Calculated properties

NbWB2 (P1), P1 order with 60% unlike pairs; DFT (PBEsol) (remark: doubtful: it relaxed to a cell whose proportions differ from the given one's by over 8%); formation energy: -0.7 eV atom⁻¹
Mg3PtGa3Ge2 (P-62m); DFT (PBEsol); formation energy: -0.4 eV atom⁻¹
BiPTe (Pnma); TPSS (remark: doubtful: it includes the strain energy of another functional's geometry); formation energy: 0.0 eV atom⁻¹
Rb2NaAuH6 (I4/mmm); HSE06 hybrid DFT (remark: doubtful: it includes the strain energy of another functional's geometry); formation energy: -0.1 eV atom⁻¹
LaCuAuGa2 (I-4m2); PBEsol+D3(BJ); formation energy: -0.6 eV atom⁻¹
NbV3Co4Si4 (Pm); r2SCAN meta-GGA; formation energy: -0.6 eV atom⁻¹
K2TlBr3 (Immm); mBEEF; formation energy: -1.7 eV atom⁻¹
Mo4SiGe (Pmc2_1); DFT-LDA (remark: doubtful: it includes the strain energy of another functional's geometry); formation energy: -0.1 eV atom⁻¹
LiNbWO6 (P-42_1m); MS2 (remark: doubtful: it includes the strain energy of another functional's geometry); formation energy: -2.4 eV atom⁻¹
CaAuBi (P6_3/mmc); PET-OMAD-S (machine-learned potential); formation energy: -0.6 eV atom⁻¹
LaRuAl (C2/m); AM05 (remark: doubtful: it includes the strain energy of another functional's geometry); formation energy: -0.3 eV atom⁻¹
Ti12AlSi5C6 (P-62m); DFT (PBEsol); formation energy: -0.9 eV atom⁻¹
TaNb2MoC4 (P-1), chemically ordered, P-1; HSE06 hybrid DFT (remark: doubtful: it includes the strain energy of another functional's geometry); formation energy: -0.5 eV atom⁻¹
SnZrSe3Te (Pm); HSE06 hybrid DFT (remark: doubtful: it includes the strain energy of another functional's geometry); formation energy: -0.8 eV atom⁻¹
CoPdB2 (Pmc2_1); RPA@r2SCAN (remark: doubtful: it includes the strain energy of another functional's geometry); formation energy: 0.0 eV atom⁻¹
Mo4Cr3WMn4In4 (P-43m); SevenNet-l3i5 (machine-learned potential); formation energy: 0.3 eV atom⁻¹
V3Ta2Al (P4/mmm); HSE06 hybrid DFT; formation energy: -0.1 eV atom⁻¹
Ti2Nb2CN (P3m1); DFT (PBEsol); formation energy: -0.9 eV atom⁻¹
CaIr2In2 (I4/mmm), relaxed from I4/mmm; RPA@r2SCAN (remark: doubtful: it includes the strain energy of another functional's geometry); formation energy: -0.3 eV atom⁻¹
Cu9InSn2 (P4/mmm); PET-OMat-S (machine-learned potential); formation energy: 0.0 eV atom⁻¹
Ag4SeF2 (I4/mmm); DFT-LDA; formation energy: -0.4 eV atom⁻¹
CI2OS (P2_1/c); HSE06+D3(BJ); formation energy: -0.4 eV atom⁻¹
TiPt2Al (P4/mmm); HSE06 hybrid DFT; formation energy: -1.1 eV atom⁻¹
FePtCu2 (I-4m2); r2SCAN meta-GGA; formation energy: -0.1 eV atom⁻¹
Fe7Re6 (R-3m); HSE06 hybrid DFT (remark: doubtful); formation energy: 0.2 eV atom⁻¹
CaCrMoO6 (Cm); r2SCAN meta-GGA; formation energy: -2.4 eV atom⁻¹
HoAs2O4I (P4/mmm); DFT (PBEsol); formation energy: -1.8 eV atom⁻¹
BaLa2Fe (R-3m); DFT (PBEsol); formation energy: 0.2 eV atom⁻¹
Ag2FeCuP2O8 (P-4); r2SCAN meta-GGA; formation energy: -1.6 eV atom⁻¹
ScPdGa (P6_3/mmc); DFT (PBEsol); formation energy: -0.9 eV atom⁻¹
CsBiH (C2/m); PET-MAD-S 1.6 (machine-learned potential); formation energy: -0.3 eV atom⁻¹
Be3ZnS3Te (Pm); MACE-MPA-0 (machine-learned potential); formation energy: -0.7 eV atom⁻¹